DFT results

When a neutral Nb vacancy (site 4 of 5) in TaNb14Rh (P4/mmm) (32-atom cell) is calculated with vdW-DF2, the density of states N(E) averaged over approximately E_F ± 0.4 eV is 1.062 states/eV per atom.
We ran HSE06 on a neutral C vacancy (site 2 of 3) in Ti3V2C5 (C2/m) (30-atom cell) and found that its density of states N(E) averaged over approximately E_F ± 0.4 eV is 0.232 states/eV per atom.
We ran AM05 on As substituting for O (next to 6 Sr) in BaSr3O4 (Pm-3m) (1 in 16) and found that its total spin moment m_s of the cell is 0.998 μ_B.
We ran MACE-MPA-0 (machine-learned potential) on TaVP2O10 (P4mm) and found that its B_0 is 83 GPa.
We ran r2SCAN+SOC on mercury at the zinc position (Hg(Zn)) in AuCu4Zn4 (I4/mmm) (1 in every 12 substituted) (remark: doubtful: it includes the strain energy of another functional's geometry) and found that its substitutional energy is 0.74 eV.
We ran r2SCAN on silicon at the carbon position (Si(C)) (site 4 of 4) in Ti4Ta3NbC8 (P-1) (1 in every 16 substituted) and found that its density of states N(E) averaged over approximately E_F ± 0.4 eV is 0.305 states/eV per atom.
We ran PBEsol on a (100) slab of UNi2As2 (P4/nmm) (8.3 Å thin film) and found that its surface energy per unit area is 1.16 J/m².
We ran PBEsol+DMFT on mercury at the zinc position (Hg(Zn)) in VMnRuZn (F-43m) (1 in every 8 substituted) and found that its max. long-lived d moment (PM state) is 2.580 μ_B and its maximum equal-time d-shell moment is 3.043 μ_B.
When a (110) slab of Sc2NiGa (P4/mmm) (4.5 Å thin film) is calculated with PBEsol, the surface energy per unit area is 1.44 J/m².
When a (010) slab of V2Se3 (P-1) (13.2 Å thin film) is calculated with r2SCAN (remark: not the ground state), the maximum spin magnetic moment on a single atom is 2.240 μ_B.
We ran LDA on a neutral missing germanium atom (v(Ge)) (site 2 of 2) in Si2CGe (Cmm2) (32-atom simulation cell, with respect to the elemental phases) (remark: doubtful: it includes the strain energy of another functional's geometry) and found that its ΔE_f is 1.34 eV.
We ran HSE12s on a (100) slab of K2NaNbO4 (I-4) (11.4 Å thin film) and found that its calculated smallest direct gap is 4.857 eV.
When LaIr3Pt2 (P6/mmm) is calculated with LDA (VWN), the density of states N(E) averaged over approximately E_F ± 0.4 eV is 0.855 states/eV per atom.
When AgCuHgGeTe4 (I-4) is calculated with r2SCAN, the lattice constant a is 6.332 Å and the unit cell dimension c is 12.13 Å.
When Pb substituting for Mo in MoN (P3m1) (1 in 18) is calculated with HSE06, the substitutional energy is 4.79 eV.
When a (001) slab of BaTeSe2 (C2/c) (14.4 Å thin film) is calculated with rVV10 (remark: doubtful: it includes the strain energy of another functional's geometry), the surface energy per unit area is 0.39 J/m².